Calculated properties

| compound | case | theory | N(E) within ~0.2 eV of E_F [states/eV per atom] | spin polarisation in the vicinity of the Fermi level [%] | maximum spin magnetic moment on a single atom [μB] |
|---|---|---|---|---|---|
| tetragonal rutile vanadium dioxide | under uniaxial strain of -1.5% in the [001] direction | PBE+U | 0.552 | 100 | 1.165 |